LaTe2 (Pma2), crystal structure from r2SCAN, cell edges b, a, c in order of increasing length | PBEsol + Boltzmann transport with a constant relaxation time (remark: the same calculation in r2SCAN missed its lab check on Hall coefficients for a constant mean free path; without dispersion, so weakly bound layers or chains may lie too far apart; so anisotropic that a polycrystal's value can lie far from the mean) | ordinary Hall effect (OHE) coefficient in a weak a-axis magnetic field at 295 K (negative for electrons) -129 ×10⁻¹⁰ m³/C | normal Hall coefficient at 295 K (low field along b, negative for n-type conduction) -65.3 ×10⁻¹⁰ m³/C | low-field ordinary R_H (295 K, H ∥ c) 15.8 ×10⁻¹⁰ m³/C | direction-averaged ordinary low-field Hall coefficient R_H at 295 K (negative for electrons) -59.5 ×10⁻¹⁰ m³/C
Pt (111), bare, reaction Hf(NMe2)4 → C8H23HfN4* + H* (by C-H scission; Hf(NMe2)4 = tetrakis(dimethylamido)hafnium) at a full inhibitor layer of (dimethylamino)trimethylsilane (bound by SiMe3(NMe2) → SiC5H14N* + ½ H2; 1.8 per nm²), A = 1.67 nm², P = 10 Pa | transition-state theory on rev-vdW-DF2//r2SCAN+rVV10 (remark: not checked against measurements; assumes that the H is carried off; from a constrained structure, not a true saddle; with estimated vibrations) | log10(net TOF / s⁻¹) at 150 °C, without competing reactions -7.8 | log10(net TOF / s⁻¹) at 250 °C, without competing reactions -7.5 | log10(net TOF / s⁻¹) at 350 °C, without competing reactions -7.2